Calculated properties

monoclinic CdBr3 (space group C2); DFT (r2SCAN) (remark: doubtful: it relaxed to a cell whose proportions differ from the given one's by over 8%); wavenumber of the lowest-lying optical phonon at the Brillouin zone centre (negative if imaginary) 31.39 1/cm
cubic YPdCu2 (space group Fm-3m); SCAN+rVV10 (remark: doubtful: the cell and its end members may not have kept one structure); excess enthalpy over a mechanical mixture of Pm-3m PdCu and Pm-3m YCu -120.2 meV per atom
tetragonal PdPt5Cu2 (space group I4/mmm); DFT (PBEsol); atomic volume 14.1 Å³ per atom
rhombohedral B5P3Sb2 (space group R3m), +3% biaxial strain in (0001), no Poisson relaxation; SevenNet-0+D3(BJ) (machine-learned potential) (remark: without LO-TO splitting); maximum zone-center phonon frequency (no LO-TO splitting) 692 1/cm